DFT results

Task: estimate the DFT (r2SCAN) result for the Zn_{Ga}–B_{Ga} center in zinc blende GaAs (space group No. 216) (charge -1, Cs symmetry, local vibrational mode: the 2nd highest of 3).
Answer: change in harmonic wavenumber when the defect's boron-11 atom is replaced by boron-10 22.1 cm⁻¹